Calculations on the Mg_Al-Mg_Al associate in θ-Al2O3 [C2/m, No. 12] (charge +1, spin 3/2, on the Al site with 4 O at a mean 1.77 Å and the Al site with 6 O at a mean 1.93 Å, about C1 symmetry, nucleus: O with 1 Al at 1.88 Å and 2 Mg at 1.91 to 2.06 Å, with the most spin) with r2SCAN on HSE06 geometries yield an electric quadrupole interaction constant eQV_zz/h of O-17 of -13.5 MHz and a N↑ − N↓ in the atom's Voronoi cell of 0.762 electrons. With r2SCAN+rVV10, we obtain for the band of the skeletal bend at O bonded to Al, C and Ru (mixed with the skeletal bend at Al bonded to C, O and three Ru; rock of CH3 bonded to C; the lower in wavenumber of 2 such; one mode per cell) at the reacting site after the step AlMe2(OiPr) → AlMe(OiPr)* + Me* on bare Ru(0001) (1.0 nm² cell) (remark: not checked against measurements; the product may have lower forms) an absolute IR intensity A per cell (E-field perpendicular to the surface) of 2.0 km/mol. Calculations on an O atom (of a hydroxyl; neighbours Ga at 1.88 Å (which has 4 O), Ga at 1.93 Å (5 O); H at 0.973 Å; 0.97 Å from the defect) at interstitial H (charge +1; as a hydroxyl; nearest metals Ga at 2.5 Å, Ga at 2.6 Å, Ga at 2.7 Å, Zn at 2.9 Å and Ga at 2.9 Å) in amorphous Ga-Zn oxide (Ga:Zn = 2:1) (1 eV broadening, energy scale calibrated to ZnO's measured peak) with r2SCAN with half a core hole (remark: such values missed their lab check; a learned potential made the glass; includes a lasting rearrangement of the glass) yield an oxygen K-edge XAS onset (0.25 Mb cross-section threshold) of 534.89 eV, an intensity-weighted mean energy of the O K-edge absorption (528–548 eV) of 540.73 eV, an energy position of peak 1 of 2 in the O K-edge X-ray absorption near-edge structure of 539.2 eV and an O K-edge XAS peak position (peak 2 of 2) of 545.3 eV. With binary-encounter-Bethe (BEB) theory on G0W0 levels//ωB97X-D3(BJ), we obtain for gaseous AlMe2(NMe3) (name: dimethyl(trimethylamine)aluminium) (remark: not checked against measurements) a total ionisation cross section σ_ion for 50 eV electrons of 21.5 Å², a total ionisation cross section σ_ion for 70 eV electrons of 22.2 Å², a total ionisation cross section σ_ion for 100 eV electrons of 21.1 Å², a total ionisation cross section σ_ion for 200 eV electrons of 16.3 Å², a total ionisation cross section σ_ion for 500 eV electrons of 9.32 Å² and a total ionisation cross section σ_ion for 1000 eV electrons of 5.60 Å². Calculations on a Ga atom (bonded to 5 O; 3.82 Å from the defect) at interstitial H (charge -1; as H on metal; nearest metals In at 1.8 Å, Ga at 1.9 Å, Ga at 2.6 Å, In at 2.7 Å and Ga at 3.2 Å) in amorphous InGaO_x (In/Ga = 1/2) with r2SCAN (remark: not checked against measurements; a learned potential made the glass; usually not the lowest form at this charge; without the cell's charged background, about 0.2 eV higher per unit of positive charge; with the core hole its sign may differ) yield a Ga 1s BE shift (initial state only) vs. mean Ga BE of the defect-free film of 0.00 eV and a Ga 1s binding energy shift without final-state effects, relative to the same atom in the absence of the defect of -0.03 eV. With HSE06, we obtain for Ti on Al's site next to Zn on Al's site in wurtzite AlN [P63mc] (charge -1, spin 1/2, about Cs symmetry, nucleus: Ti with 4 N at 1.90 to 2.10 Å, part of the defect and with the most spin) (remark: transition-metal guests' couplings missed their lab check; much of the isotropic part may be the PAW potential's error; the orbital term is left out, and may be large) a ⁴⁷Ti hyperfine matrix eigenvalue with the smallest absolute value of 23.1 MHz, a ⁴⁷Ti principal hyperfine coupling constant (intermediate in magnitude) of 23.6 MHz, a largest-magnitude principal value of the ⁴⁷Ti hyperfine tensor of 71.4 MHz and a core spin-polarisation contribution to the ⁴⁷Ti Fermi contact term of 55.5 MHz. Calculations on the Sb impurity on the (110) surface of Mo [Im-3m, No. 229] (unreconstructed, with the step along [1-11], on the vicinal (5 4 -1) surface with terraces 11.5 Å wide, one Sb per 8.1 Å of step, with Sb in place of a top-layer Mo atom at the step's foot) with PBEsol (remark: the guest largely left this site as it relaxed) yield a height relative to the unrelaxed step edge of -1.08 Å, a lateral position relative to the bulk-terminated step edge (lower-terrace side positive) of 1.93 Å and a shortest antimony-molybdenum distance of 2.68 Å. With r2SCAN+rVV10, we obtain for Fe_2 on clean W-terminated WC(0001) (lowest flat-lying form) a shortest intracluster Fe–Fe distance of 2.72 Å, a shortest interatomic distance to W in the surface of 2.46 Å, a cluster charge by Bader (QTAIM) partitioning of -0.11 e, a cluster-projected net spin moment, Hirshfeld scheme of 5.8 μ_B and a cluster/support interaction energy with the isolated cluster kept at its adsorbed geometry (positive for attraction) of 7.25 eV. With dielectric-dependent r2SCAN hybrid on r2SCAN geometries, we obtain for Ga-site Cd in the core of the 30° Ga-core Shockley partial in gallium arsenide GaAs [F-43m, No. 216] (Burgers vector 1/6⟨112⟩, line along ⟨110⟩, glide plane (111), core structure: glide set, with its core atoms paired along the line, one defect per 16.0 Å of line) (remark: the same calculation in r2SCAN missed its lab check in Si; includes the potential of a charged line, which depends on the cell) a binding energy to the dislocation (positive = attractive) for a mid-gap Fermi level, charge state +1 at the core and -1 in the bulk of 0.31 eV. With r2SCAN+rVV10, we obtain for CHF3 adsorbed on bare In0.5Ga0.5As(110) (coverage 0.69 per nm², intact) (remark: the alloy is an ordered stand-in) a distortion energy of the surface on adsorption of 0.00 eV, an adsorbate strain energy (distortion/interaction analysis) of 0.02 eV, an interaction term of the adsorption energy, with adsorbate and surface in their deformed geometries of -0.34 eV, a nonlocal dispersion component of E_ads of -0.15 eV, a ΔE_ZPE on adsorption of 0.01 eV and a highest harmonic vibrational frequency of the adsorbate of 3111 1/cm. With PBEsol ΔSCF on r2SCAN+rVV10 geometries, we obtain for an O atom (in C9H9O3Ru; bonded to C; O-C 1.14 Å) of the adsorbed product of the step Ru(dmbd)(CO)3 → C9H9O3Ru* + H* (Ru(dmbd)(CO)3 dissociates at a C-H bond of one of the diene's methyls; dmbd = 2,3-dimethylbutadiene) on Pt(111) slab with a p(2×2) array of O adatoms in threefold fcc positions (¼ monolayer) (coverage 0.94 per nm²) (remark: its lab check passed, but had no case like this; the program warned about the relaxation's electronic state; the product may have lower forms) an O 1s core-level binding energy relative to E_F (calibrated against one experimental peak) of 532.65 eV. Calculations on the reaction Ge-H* + ZrCl4 → Ge-Cl* + ZrHCl3 (ligand's swap with surface hydrogen) on dimerized Ge(100)-(2×1), θ(H) = 1 ML, one H on every dimer atom (1.28 nm² cell) with rev-vdW-DF2//r2SCAN+rVV10 (remark: not checked against measurements) yield an E_a from the adsorbed state of 1.10 eV, a ΔE_TS with reactants at infinite separation as reference of 0.61 eV, a reverse activation energy from the adsorbed products of 0.08 eV and a ΔE‡_overall, largest rise from any state to a subsequent one, desorption step included of 1.76 eV. With rev-vdW-DF2, we obtain for TaF4 adsorbed on Al-terminated Al3Ta(110) precovered with 2.9 I per nm² (1.4 nm² cell) (remark: this method missed its lab check on clean surfaces) an energy of adsorption (negative = exothermic) of -3.13 eV and a change in adsorption energy relative to the clean surface (positive = weaker binding) of -0.04 eV. With r2SCAN, we obtain for the S_O-Sc_Hf associate in monoclinic HfO2 (charge +3, at a 3-fold site of O, C1 symmetry, atom: the defect's S, with 2 O, 1 Sc and 4 Hf as neighbours) an on-site force constant along the stiffest axis (all other atoms fixed) of 27.8 eV/Å², a middle eigenvalue of the on-site force-constant matrix with all other atoms held fixed of 24.4 eV/Å² and a self-force constant along the softest principal axis with the rest of the lattice frozen of 16.0 eV/Å². With rev-vdW-DF2, we obtain for the reaction Rh(hfac)(CO)2* → Rh(CO)2* + hfac* on Rh(211) precovered with 5.6 NH per nm² (1.78 nm² cell, hfac: hexafluoroacetylacetonate) (remark: a lower path may have been missed; DFT didn't follow the whole path) a breaking Rh-O bond distance at the TS of 2.71 Å, a ν‡ (magnitude of the imaginary frequency, fixed slab) of 21 1/cm, a total net Bader charge of the adsorbed species in the TS geometry of -1.01 e and an E_ZPE(TS) − E_ZPE(IS) of 0.01 eV. Calculations on the point defect Mo_i in gallium aluminum phosphide Ga3AlP4 [P-43m, No. 215] (an ordered alloy) with DD-RSH-CAM (remark: a lower state may be missing; less sure for a partly filled d or f shell; this method missed its lab check) yield a (+2/+1) defect level above the top of the valence band of 0.60 eV, a (+2/+1) defect level below the bottom of the conduction band of 1.77 eV, a (+1/0) defect level above the top of the valence band of 1.18 eV and a (+1/0) defect level below the bottom of the conduction band of 1.19 eV. With r2SCAN+rVV10, we obtain for a surface Ir atom (bonded to 9 Ir, and to N of the adsorbate; 0.1 Å above the adsorbate-free surface's top heavy atom; one of 3 alike) beside intact adsorbed W(NtBu)2(NMe2)2 on adsorbate-free Ir(111) (coverage 0.63 per nm²) a shortest Ir–Ir bond length of 2.71 Å, a longest Ir-Ir bond distance of 2.83 Å and a bond length between surface Ir and adsorbate N of 2.13 Å. Calculations on the recoil ejection of F from the surface of fluorinated bixbyite In2O3(111), with 3.4 bridging F per nm² (kick along the outward normal to the F atom, which has 3 F-In bonds to the surface and lies 0.32 Å below the highest atom, 1.78 nm² cell at 0 K, one trajectory after a recoil of 6.236 eV) with r2SCAN molecular dynamics yield a rise in potential energy 6.89 fs into the simulation of 0.69 eV, a rise in potential energy 14.51 fs into the simulation of 2.04 eV, a rise in potential energy 21.87 fs into the simulation of 3.11 eV, a rise in potential energy 32.48 fs into the simulation of 4.09 eV, a rise in potential energy 45.39 fs into the simulation of 4.65 eV and a rise in potential energy 57.8 fs into the simulation of 4.87 eV. Calculations on one CO2 molecule in BSG (Si30B8O72, B:Si = 4:15) with PBE0-D3(BJ) on r2SCAN+rVV10 geometries (remark: not checked against measurements; the glass is a bond-switching model; in some cells a lower site may be missing) yield an E(host + gas) − E(host) − E(free gas) at the most stable site (median of 5 cells) of -0.41 eV. Calculations on the reaction CoCp2* + H* → Co(Cp)* + CpH* on Co(0001) with rev-vdW-DF2 (remark: this method missed its lab check; the path may rise further; a lower path, on which other bonds change too, may exist; an H atom lies under the surface at this top, so a lower path may exist; only an estimate, as no saddle converged) yield an E_act vs. separately adsorbed reactants of 1.38 eV. With r2SCAN+rVV10, we obtain for a surface O atom (bonded to H and Ta, and to Ti of the adsorbate; donating an H bond to O; 1.1 Å below the adsorbate-free surface's top heavy atom) beside the adsorbed product of the step O-Ti(OiPr)3* + H2O → O-Ti(OH)(OiPr)2* + iPrOH (earlier: Ti(OiPr)4 binds at O-H and loses OiPr as iPrOH) on a-Ta2O5 with OH coverage of 4.7 nm⁻² (coverage 0.79 per nm²) (remark: one small patch, and a learned potential made the glass; the surface is metastable, as it has a lower form; the product may have lower forms) a d_O-H of 0.98 Å, a d_O-Ta of 2.07 Å, a bond length between surface O and adsorbate Ti of 2.10 Å and a H···O distance of the donated hydrogen bond of 2.10 Å. Calculations on an O atom (bonded to 1 In and 2 Ga; 2.87 Å from the defect) at an O vacancy holding two H (charge +2; as one H on metal and a hydroxyl; the missing O was bonded to 1 In, 2 Ga and 1 Zn; nearest metals Ga at 1.8 Å, Ga at 2.3 Å, In at 2.4 Å, Zn at 2.8 Å and Ga at 3.4 Å) in amorphous indium gallium zinc oxide with an atomic ratio of In:Ga:Zn = 2:3:1 with HSE06 on r2SCAN geometries (remark: such values missed their lab check; a learned potential made the glass) yield a ¹⁷O C_Q of 6.31 MHz. With RPBE//rev-vdW-DF2, we obtain for the reaction SiN(C(CH3)(NCH3))(CH3)* → Me-amd* + Si* on Ni/Si-terminated NiSi(010) (axes b < a < c) (Me-amd: N,N'-dimethylacetamidinate) a forward barrier E_a,fwd, referenced to the adsorbed reactant of 0.57 eV. With r2SCAN on r2SCAN+rVV10 geometries, we obtain for a surface Ta atom (bonded to 10 Ta, and to Si of the adsorbate; level with the adsorbate-free surface's top heavy atom) beside reacted SiF4 (split into F3Si (on Ta) and F (on Ta)) on adsorbate-free Ta(110) (coverage 0.81 per nm²) (remark: other products may be lower) a net Bader charge of the tantalum atom in the ground state of 0.05 e and a net Bader charge of the core-ionized tantalum atom, core-hole charge included of -0.74 e.